First-principles data

beta-Si3N4, C-Ge pair (C_Si–Ge_Si), total magnetic moment 0 μB for q = -2 and 1 μB for q = -3, metastable configuration at q = -2 by DFT-HSE06 (remark: one charge is never the lowest (negative U); from an extrapolated curve; such values missed their lab check) → Franck–Condon shift dFC in charge state -3, from the geometry of charge state -2 2.95 eV
inverse spinel Zn2SnO4 [No. 91], In incorporated on the Sn sublattice (In_Sn), atoms exchanged with reservoirs of the pure elements by rev-vdW-DF2 with HSE06 band edges (remark: not checked against measurements) → E_form (EF at midgap) 1.83 eV, ground-state defect charge for EF − EV = Eg/2 -1 e
gaseous AsH(NH2), name: amidohydridoarsenic by binary-encounter-Bethe (BEB) theory on G0W0 levels//ωB97X-D3(BJ) (remark: not checked against measurements) → total ionisation cross section σ_ion for 50 eV electrons 7.43 Å², total ionisation cross section σ_ion for 70 eV electrons 7.54 Å², total ionisation cross section σ_ion for 100 eV electrons 7.09 Å², total ionisation cross section σ_ion for 200 eV electrons 5.37 Å², total ionisation cross section σ_ion for 500 eV electrons 3.04 Å², total ionisation cross section σ_ion for 1000 eV electrons 1.81 Å²
CH3CCHC(CH3)O adsorbed on Al/Cu-terminated η2-CuAl(001) (axes b < c < a) by RPBE//rev-vdW-DF2 (remark: the same calculation in rev-vdW-DF2 missed its lab check) → E_form (ref. CH4(g), H2O(g), H2(g)) 5.46 eV
In-Ga-Zn oxide (amorphous, 1:1:2 metal atomic ratio), In atom (with a share of the trapped electrons; neighbours O at 2.15, 2.25, 2.26, 2.26 and 2.47 Å; nearest metal Zn at 2.60 Å; 4.14 Å from the defect) at interstitial H (charge -1; as a hydroxyl; nearest metals Zn at 2.5 Å, Zn at 2.5 Å, Zn at 2.7 Å, Ga at 2.8 Å and In at 3.1 Å) by HSE06 ΔSCF on r2SCAN geometries (remark: not checked against measurements; a learned potential made the glass; it may ionize in a larger cell; metals trap two of the electrons, and in HSE06 such forms are almost never as stable as charge +1; includes a lasting rearrangement of the glass; without the cell's charged background, about 0.2 eV higher per unit of positive charge) → ΔBE(In 3d) relative to the In mean in the defect-free film -1.09 eV
gaseous ZnEt2(OH2), name: aquadiethylzinc by binary-encounter-Bethe (BEB) theory on G0W0 levels//ωB97X-D3(BJ) (remark: this method missed its lab check) → peak total electron-impact ionisation cross-section 18.1 Å²
the gas-phase ligand exchange RhCl3 + SiH3N(CH3)2 → Rh(N(CH3)2)Cl2 + SiH3Cl by CCSD(T)//ωB97X-D3(BJ) (remark: not checked against measurements; the saddle lies below the separated products; a ground state's spin is unsure; part of the path wasn't followed, so the barrier may be higher; its basis overbinds saddles with such heavy atoms, so the barrier is probably too low) → enthalpy of the singlet transition state relative to the separated reactants at 298 K -125.1 kJ mol⁻¹
non-crystalline Na2Si2O5, one triplet O2 molecule, at one cell's bottleneck, in a ring of 1 Na, 5 Si and 6 O atoms, centred 1.99 Å from the nearest atom of the undisturbed glass, closest contact O to Na 2.40 Å by r2SCAN on r2SCAN+rVV10 geometries (remark: not checked against measurements; a learned potential made the glass; bonds of the glass change; the search can miss sites where the gas takes an electron or reacts) → bottleneck energy of the easiest permeation path through the glass, relative to the permeant in vacuum 1.47 eV, overall diffusion barrier along the optimal minimum-energy path (MEP) through the glass, referenced to the lowest-energy site 1.36 eV